Calculated properties

TiRu2O7 [Pnna] by r2SCAN+rVV10 => cell volume per atom 10.5 Å^3/atom
AlW3Mo2O12 [Cmmm, No. 65] by r2SCAN+U => cell volume per atom 11.2 Å^3/atom
SiSe4 [Iba2, No. 45] by r2SCAN+rVV10 => heat of formation -0.22 eV/atom
V2NiSb2 [P-6m2] by r2SCAN => cell volume per atom 17.9 Å^3/atom